Calculated properties

Q: What does WC give for WMo3C4 in Pmm2?
A: The density of electronic states g(E) within roughly 0.2 eV on either side of the Fermi level is 0.204 states/eV per atom.